We ran DFT-r2SCAN on tetragonal HfPd2Sb (#123) and found that its permittivity at 633 nm (ε1) is 6.4 and its permittivity at 633 nm (ε2) is 28.
We ran DFT-r2SCAN on orthorhombic Al3InSr4 (#25) and found that its permittivity at 633 nm (ε1) is -1.2 and its permittivity at 633 nm (ε2) is 11.
When triclinic Au3Ge2Sb2 (#2) is calculated with DFT-r2SCAN, the permittivity at 633 nm (ε1) is -31 and the permittivity at 633 nm (ε2) is 21.
When ZrWFe4 (F-43m) is calculated with DFT-r2SCAN, the permittivity at 633 nm (ε1) is 0.68 and the permittivity at 633 nm (ε2) is 31.